Task: estimate the r²SCAN+rVV10 result for hexagonal AlC2InZr4 (P-6m2).
Answer: atomic volume 17.8 Å³/atom

Q: What does HSE06 give for monoclinic In4LuS8Sc (C2/m)?
A: The atomic volume is 24.0 Å³/atom.

Q: What does HISS give for tetragonal Cu2MoNi (P4mm)?
A: The atomic volume is 12.3 Å³/atom.

Task: estimate the HSE06 result for orthorhombic As2CoRh (Pmn21).
Answer: atomic volume 14.2 Å³/atom